Computed values

When La2NiCu (P2_1/m, no. 11) is calculated with vdW-DF2 (remark: doubtful: it includes the strain energy of another functional's geometry), the ΔHf is -0.29 eV/atom.
We ran r²SCAN on KNi2Te2 (I4/mmm, no. 139) and found that its ΔHf is -0.44 eV/atom.
We ran r²SCAN on Cs4Ag2AsSb (Amm2, no. 38) and found that its ΔHf is -0.50 eV/atom.
We ran r²SCAN on Si2Ge3C (Cm, no. 8) and found that its ΔHf is 0.21 eV/atom.
We ran DFT-LDA on Mn2SnSe4 (I-42m, no. 121) and found that its ΔHf is -0.30 eV/atom.
We ran PET-MAD-S 1.6 (machine-learned potential) on Mg2ZnSb2 (P3m1, no. 156) and found that its ΔHf is -0.35 eV/atom.
We ran SevenNet-0 (machine-learned potential) on La2Ni4CuSi3 (P-4m2, no. 115) and found that its ΔHf is -0.66 eV/atom.
We ran HSE on Mn2Ag5Ga (Pbam) (remark: not the ground state) and found that its ΔHf is -0.02 eV/atom.
When Ta2Co3Cu (R-3m) is calculated with mBEEF (remark: doubtful: a missing or small moment may come from starting with too little spin, or none), the ΔHf is -0.04 eV/atom.
We ran PET-OMAD-S (machine-learned potential) on Sc2IrCu (Fm-3m, no. 225) and found that its ΔHf is -0.69 eV/atom.
We ran r²SCAN on Ga2BiSb (P-4m2) (P-4m2 order with 17% unlike pairs) and found that its ΔHf is -0.12 eV/atom.
When In3GaTe3Se (Cm, no. 8) is calculated with PET-OMAD-S (machine-learned potential), the ΔHf is -0.30 eV/atom.
When CrV2CN2 (Fmmm) is calculated with r²SCAN (remark: doubtful: it includes the strain energy of another functional's geometry), the ΔHf is -0.75 eV/atom.
When a sheet of NpTeO5 is calculated with MACE-MPA-0+D3(BJ) (machine-learned potential), the ΔHf is -2.02 eV/atom.
When SnTiSe4 (C2) is calculated with rVV10, the ΔHf is -0.64 eV/atom.
We ran PET-OMat-S (machine-learned potential) on In6PAs2Sb3 (Cm, no. 8) and found that its ΔHf is -0.15 eV/atom.
We ran SCAN on LaNaSeSO8 (P3m1) (remark: doubtful: it includes the strain energy of another functional's geometry) and found that its ΔHf is -2.02 eV/atom.
When Ba3SrMg4 (P4/mmm, no. 123) is calculated with DFT-LDA, the ΔHf is -0.12 eV/atom.
When Co2Pt5Ge3Si5 (R3m, no. 160) is calculated with PET-OMat-S (machine-learned potential), the ΔHf is -0.14 eV/atom.
We ran r2SCAN+rVV10 on BaLi4As2 (R-3m, no. 166) and found that its ΔHf is -0.99 eV/atom.
When HfTiSe4 (Cm) is calculated with PET-OMat-S (machine-learned potential) (remark: doubtful: it includes the strain energy of another functional's geometry), the ΔHf is -1.20 eV/atom.
We ran GGA-PBEsol on V2Cr3Fe (R-3m, no. 166) and found that its ΔHf is 0.02 eV/atom.
We ran r2SCAN+D3(BJ) on CaPtO3 (P6_322, no. 182) and found that its ΔHf is -1.73 eV/atom.
We ran r2SCAN+rVV10 on BiAs2GaSe2Te4 (Pm, no. 6) and found that its ΔHf is -0.12 eV/atom.